When a neutral Ge-on-Sb antisite (site 1 of 2) in GeSb2Te4 [R3m, #160] (28-atom cell) is calculated with rev-vdW-DF2, the mean outward relaxation of the nearest neighbours around the defect is -0.063 Å and the displacement d_max of the most displaced host atom is 0.199 Å.
When a neutral Zn-on-Mg antisite in Mg2ZnO3 [Immm, #71] (under +1.5% of biaxial strain in the (001) plane ({110} on the underlying cubic axes), 30-atom cell) is calculated with GGA-PBEsol, the mean outward relaxation of the nearest neighbours around the defect is 0.024 Å and the displacement d_max of the most displaced host atom is 0.032 Å.
When a neutral Cl vacancy defect (3-fold site) in PbCl2-type BaCl2 (24-atom cell) is calculated with r2SCAN meta-GGA, the mean outward relaxation of the nearest neighbours around the defect is 0.010 Å and the displacement d_max of the most displaced host atom is 0.044 Å.
When a neutral S vacancy defect in Ga4Se3S [P3m1, #156] (under -2.4% of biaxial strain in the (0001) plane, 32-atom cell) is calculated with PBE+D3(BJ), the mean outward relaxation of the nearest neighbours around the defect is -0.190 Å and the displacement d_max of the most displaced host atom is 0.192 Å.
When a neutral Ta-on-Zr antisite in ZrTa2C3 [P-3m1, #164] (24-atom cell) is calculated with GGA-PBEsol, the mean outward relaxation of the nearest neighbours around the defect is -0.047 Å and the displacement d_max of the most displaced host atom is 0.047 Å.
When a neutral As-on-Ga antisite (site 2 of 5) in Ga5Al3As8 [P3m1, #156] (48-atom cell) is calculated with r2SCAN meta-GGA, the mean outward relaxation of the nearest neighbours around the defect is 0.144 Å and the displacement d_max of the most displaced host atom is 0.202 Å.
We ran r2SCAN meta-GGA on a neutral C vacancy defect in BaC2N2S2 [C2/c, #15] (28-atom cell) and found that its mean outward relaxation of the nearest neighbours around the defect is -0.189 Å and its displacement d_max of the most displaced host atom is 1.061 Å.
When a neutral V-on-Ti antisite (site 1 of 2) in Ti3VO8 [C2/m] (36-atom cell) is calculated with GGA-PBEsol, the mean outward relaxation of the nearest neighbours around the defect is -0.029 Å and the displacement d_max of the most displaced host atom is 0.048 Å.
We ran r2SCAN meta-GGA on a neutral Ta-on-Al antisite (next to 4 Al, 4 Ta and 4 Ti) in TiTaAl2 [C2/m, #12] (36-atom cell) and found that its mean outward relaxation of the nearest neighbours around the defect is -0.005 Å and its displacement d_max of the most displaced host atom is 0.063 Å.
When a neutral O vacancy defect (next to 1 Ge, 1 Si and 1 Sn) in SnGeSi2O8 [Cmm2, #35] (24-atom cell) is calculated with GGA-PBEsol, the mean outward relaxation of the nearest neighbours around the defect is -0.085 Å and the displacement d_max of the most displaced host atom is 0.431 Å.
When a neutral As vacancy defect (site 1 of 7) in In5Al2As7 [Cm, #8] (42-atom cell) is calculated with GGA-PBE, the mean outward relaxation of the nearest neighbours around the defect is -0.269 Å and the displacement d_max of the most displaced host atom is 0.447 Å.
When a neutral Si vacancy defect in PbSi4C5 [I-4, #82] (30-atom cell) is calculated with GGA-PBEsol, the mean outward relaxation of the nearest neighbours around the defect is 0.231 Å and the displacement d_max of the most displaced host atom is 0.259 Å.